First-principles data

- Ir2BaB2 in #139, (101) face, terminated by B over Ir: r2SCAN outer atoms move out from slab middle (B) 0.02 Å
- ScY2N3 in #164, Y_i defect: r2SCAN with HSE06 band edges (remark: further charges may be stable) transition level above valence band (+3/+2) 0.98 eV, transition level below conduction band (+3/+2) 0.01 eV, transition level above valence band (+2/+1) 0.99 eV, transition level below conduction band (+2/+1) 0.00 eV, transition level above valence band (+1/0) 0.99 eV, transition level below conduction band (+1/0) 0.00 eV
- Sn2CuSr in #63, isolated Rh solute atom: r2SCAN (remark: it replaces Cu) heat of solution at saturation 0.05 eV, change of volume 0.4 Å³ per solute atom
- NbGaSr2O6 in #87, V_Nb defect: HSE06 transition level above valence band (+3/+2) 0.96 eV, transition level below conduction band (+3/+2) 4.00 eV, transition level above valence band (-1/-5) 1.96 eV, transition level below conduction band (-1/-5) 3.00 eV
- ZrO2 in Pca21, interstitial Zr: r2SCAN with HSE06 band edges (remark: further charges may be stable) transition level above valence band (+4/+3) 3.29 eV, transition level below conduction band (+4/+3) 2.20 eV, transition level above valence band (+3/+1) 3.52 eV, transition level below conduction band (+3/+1) 1.97 eV, transition level above valence band (+1/0) 3.89 eV, transition level below conduction band (+1/0) 1.61 eV
- Sn2HgMgP4 in #82, Sb_Sn defect, 2d (0, 0.5, 0.75), growth limit minimizing the defect's ΔHf: r2SCAN+rVV10 with HSE06 band edges formation energy with Fermi level at valence band top (charge +1) 0.26 eV, formation energy with Fermi level at valence band top (charge 0) 1.59 eV, formation energy with Fermi level at valence band top (charge -1) 3.18 eV
- TaPtGa in F-43m, Sn on Ga's site, in the growth that favours it most: r2SCAN with HSE06 band edges (remark: further charges may be stable) formation energy with Fermi level in mid gap 0.16 eV
- Ag3K3As2 in #166, V_As defect: HSE06 transition level above valence band (+1/0) 1.52 eV, transition level below conduction band (+1/0) 0.11 eV
- Ca2Ga2O5 in Ima2, neutral O vacancy, site 8c at 0.14 0.07 0.46, O-rich: r2SCAN formation energy 4.47 eV
- AgPS in #62, H_i defect: r2SCAN with HSE06 band edges transition level above valence band (+1/-1) 0.57 eV, transition level below conduction band (+1/-1) 0.32 eV
- RhSrGe3 in #107, (100) face, terminated by RhSrGe3 over RhSrGe3: r2SCAN surface energy 0.89 J/m2
- ordered TiGe0.25Si1.75 in #2, isolated Ta solute atom: r2SCAN (remark: it replaces Ti) heat of solution at saturation 0.52 eV, change of volume 1.5 Å³ per solute atom
- BaGeSiS4 in #11, Pm_Ge defect: r2SCAN+rVV10 with HSE06 band edges unpaired electrons outside 4f shells (charge +1) 0.00, unpaired electrons outside 4f shells (charge 0) 1, unpaired electrons outside 4f shells (charge -1) 0.00
- beta-gallium(III) oxide, C_O-Hf_Ga: HSE06 net spin moment (charge +1) 0 μB, net spin moment (charge -1) 0 μB
- Sr2Bi2O7 in Imma, Sr on Bi's site, site 4d at 0.25 0.25 0.75: HSE06 transition level above valence band (0/-1) 1.58 eV, transition level below conduction band (0/-1) 0.09 eV, transition level above valence band (-1/-3) 1.60 eV, transition level below conduction band (-1/-3) 0.07 eV
- ilmenite zinc metastannate, Zn_i defect: HSE06 (remark: further charges may be stable) transition level above valence band (+2/+1) 3.29 eV, transition level below conduction band (+2/+1) 0.07 eV, transition level above valence band (+1/0) 3.34 eV, transition level below conduction band (+1/0) 0.02 eV